Rh adatom on Rh(111) / DFT (PBEsol) (remark: functionals disagree on its spin) / nearest Rh neighbor distance in the transition-state geometry of the most favorable hop: 2.39 Å / z_TS − z_top(clean) for the lowest-barrier hop: 1.91 Å / net atomic charge from Bader analysis at the saddle of the easiest hop: 0.02 e / absolute value of the Hirshfeld-projected spin moment on the adatom, easiest-hop TS: 0.00 μB